Simulation summary

Task: estimate the r2SCAN on HSE06 geometries result for a pair made of As substituting for Si and P substituting for Si in α-quartz SiO2 (charge -1, spin 1/2, about C1 symmetry, nucleus: Si with 4 O at 1.59 to 1.63 Å, 3.11 Å from the atom with the most spin) (remark: this charge is never the stable one).
Answer: Voronoi spin population of the atom 0.005 electrons

Q: What does ωB97M-V/SMD//B3LYP-D4 give for aqueous-phase silicon–oxygen bond scission by H3PO4 in silicon oxynitride modeled as the Si(NHSiH3)2(OH)-OSiH3 cluster (3 further explicit waters, etchant at 1 mol/L, associative path) (remark: this method missed its lab check)?
A: The ΔE(IM3, adduct) relative to separated reactants is -86.0 kJ mol⁻¹, the electronic energy of the fourth transition state relative to the separated reactants (2 H transfers) is -65.2 kJ/mol, the IM4 adduct electronic energy relative to the sum of the isolated reactant energies is -86.5 kJ mol⁻¹, the electronic energy of the fifth transition state relative to the separated reactants (Si-O breaks and H transfer) is -37.2 kJ/mol and the product complex (PC) electronic energy relative to infinitely separated reactants is -69.2 kJ mol⁻¹.

Q: What does HSE06 on r2SCAN geometries give for a Zn atom (bonded to 4 O; 3.77 Å from the defect) at interstitial H (charge +1; as a hydroxyl; nearest metals Zn at 2.4 Å, Zn at 2.6 Å, Zn at 2.9 Å, In at 2.9 Å and In at 3.4 Å) in amorphous In-Ga-Zn oxide (In:Ga:Zn = 1:1:2) (remark: such values missed their lab check; a learned potential made the glass)?
A: The ⁶⁷Zn quadrupolar coupling constant C_Q is 21.4 MHz.

Q: What does scalar-relativistic CCSD(T) give for an isolated S⁰–Y⁰ atom pair (lowest electronic state found, head-on collision, by centre-of-mass energy) (remark: not checked against measurements)?
A: The turning-point distance for a collision energy of 1 eV is 1.741 Å, the turning-point distance for a collision energy of 3 eV is 1.684 Å, the turning-point distance for a collision energy of 10 eV is 1.545 Å, the turning-point distance for a collision energy of 30 eV is 1.328 Å, the turning-point distance for a collision energy of 100 eV is 1.046 Å and the turning-point distance for a collision energy of 300 eV is 0.784 Å.